First-principles data

formula  space group  method  result
Ir8SnCu8Sr15O48  P1  r2SCAN+U  enthalpy of formation -1.85 eV/atom
La3N2  R-3m  DFT-r2SCAN  magnetic moment per atom 0.00 μB per atom